a 6-atom platinum nucleus on the clean MgO(100) surface (lowest heaped or upright form) was studied in r2SCAN+rVV10, where its shortest Pt-Pt internuclear distance in the cluster equals 2.39 angstrom, its shortest distance to a surface O atom equals 2.11 angstrom, its net atomic charge summed over the cluster, Bader method equals -0.77 e, its Σm_Hirshfeld over the cluster atoms (spin only) equals 2.0 μ_B and its adhesion energy relative to the free cluster frozen in its supported geometry (positive = bound) equals 5.94 eV. dissociation of adsorbed Mo(NO) into Mo* and NO* on Mo(110) was studied in r2SCAN+rVV10//rev-vdW-DF2 (remark: the same calculation in rev-vdW-DF2 missed its lab check; a ligand is bound by another atom than usual), where its intrinsic activation energy of the surface step, from the adsorbed reactant equals 0.56 eV. the reaction SiBr3CH3* → SiBr2CH3* + Br* on Si-terminated Mo3Si(110) was studied in harmonic transition-state theory on optB88-vdW//rev-vdW-DF2 (remark: the same calculation in rev-vdW-DF2 missed its lab check on barriers; DFT didn't follow the whole path), where its log10 of the reverse rate coefficient in s⁻¹ per surface site at 300 °C, for unit coverages of the reacting species equals -0.8 and its log10 of the reactive sticking probability at 300 °C equals -0.5. Within HSE06 hybrid DFT, a fluorine interstitial (F_i) in IGZO (space group #10) (with its cations ordered, net spin 1 μB at charge 0 and 0 μB at charge -1) (remark: the carrier changes its orbital on the way; one vibration describes it poorly; such barriers missed their lab check, and real ones can be far lower) is found to have a classical e⁻ capture barrier (CCD curve crossing, q_initial = 0) of 0.01 eV. an isolated pair of neutral K and Tc atoms (lowest electronic state found, the interaction energy over the bare nuclei's repulsion) was studied in scalar-relativistic r2SCAN (remark: not checked against measurements; r2SCAN's free Tc atom has a configuration that isn't the lowest in CCSD(T)), where its interatomic screening function at 0.9 Å separation equals 0.0143, its interatomic screening function at 1 Å separation equals 0.0101, its interatomic screening function at 1.1 Å separation equals 0.00713, its interatomic screening function at 1.2 Å separation equals 0.00512, its interatomic screening function at 1.3 Å separation equals 0.00370 and its interatomic screening function at 1.4 Å separation equals 0.00263. The reaction O-H* + AsH3 → O-AsH2* + H2 on methylated amorphous SiO2 with 2.8 Si-CH3/nm² and 1.4 OH/nm² (model of SiOCH) (1.45 nm² cell, gas at 10 Pa) was studied in transition-state theory on HSE06-D3(BJ)//r2SCAN+rVV10 (remark: r2SCAN+rVV10 missed its lab check on sticking probabilities; one patch of a glass that a learned potential made; the slab may have a lower form), where its log10 of the net turnover frequency in s⁻¹ at 150 °C, neglecting competing reactions equals -26.1, its log10 of the net turnover frequency in s⁻¹ at 250 °C, neglecting competing reactions equals -21.0, its log10 of the net turnover frequency in s⁻¹ at 350 °C, neglecting competing reactions equals -17.5 and its log10 of the net turnover frequency in s⁻¹ at 450 °C, neglecting competing reactions equals -14.9. Within a collision-limit estimate on CCSD(T)//PBE0-D3(BJ) with Lindemann falloff, the gas-phase reaction Sc(N(CH3)2)3 → Sc(N(CH3)2)2(CH3N) + CH3 (remark: not checked against measurements) is found to have an upper bound on the rate constant as log10(k/s⁻¹), 300 °C, 100 Pa N2 of -10.9. Within RPBE, normal Ge-Ge bond near the interface between Ge(001) and GeO2 (1.1 Å into the Ge from interface 1, total charge 0, reaction: Ge-Ge + H2 → Ge-H + H-Ge) (remark: one path at one site in one model; the reactants have a lower arrangement; not checked against measurements) is found to have an initial-state energy relative to the isolated neutral site and gas-phase H2 of 1.05 eV.